First-principles data

compound & symmetry & case & functional & remark & cell volume per atom [Å³/atom] \\
\hline
Ba2IrZnO6 & Fm-3m, #225 & under 12 GPa pressure & MS-B86bl & not the ground state & 12.6 \\
Zr$_{4}$CdGa & I422, tetragonal & - & DFT-r2SCAN & - & 21.4 \\